Simulation summary

r2SCAN+rVV10 predicts that the reaction MoO2(acac)* + H2 → MoHO2* + Hacac on β-Si3N4(0001) with 6.0 OH and 6.0 NH per nm², carrying the product of O-H* + MoO2(acac)2 → O-MoO2(acac)* + Hacac (1.50 nm² cell) (remark: the slab has a lower form) has a q_Bader of the reacting Mo atom at the transition state of 2.65 e.
one-shot HSE06 on r2SCAN+rVV10 orbitals and geometries gives a substrate-free ZrO2 film with a thickness of 6 cation layers, cut parallel to the (100) plane of the polar Pca21 crystal (polar axis c, at +3% biaxial strain, bare) (remark: this method missed its lab check; it may have no barrier to the lower form; only metastable; the k-mesh can miss a band edge) an ionisation energy from the bulk band edge (face with the higher vacuum level) of 8.29 eV and an IE from the bulk valence band edge (lower-E_vac face) of 8.14 eV.
PBEsol ΔSCF on r2SCAN+rVV10 geometries predicts that a surface Mo atom (bonded to 10 Mo, and to Hf of the adsorbate; 0.1 Å below the adsorbate-free surface's top heavy atom) beside intact adsorbed HfF4 on Mo(110) (clean surface) (coverage 0.89 per nm²) (remark: its lab check passed, but had no case like this) has a BE(Mo 3d5/2) relative to the Fermi edge with single-line experimental calibration of 227.40 eV and a Mo 3d5/2 binding energy shift relative to the substrate peak of -0.49 eV.
r2SCAN gives the H–O complex (H_i–O_i) in 4H-carborundum (4H polytype, charge +1, Cs symmetry, local vibrational mode: the 4th highest of 7, a bend or wag of H across its bond to C) a wave number within the harmonic approximation of 1082 cm^-1 and an ω_harm (one ¹²C → ¹³C, 1.09 Å from defect H) of 1075 cm^-1.